Computed values

r2SCAN gives LaIr$_2$O$_6$ (P$\bar{3}$1m, no. 162) a nearest neighbours (Ir–O) of 1.98 Å and a nearest neighbours (La–O) of 2.44 Å.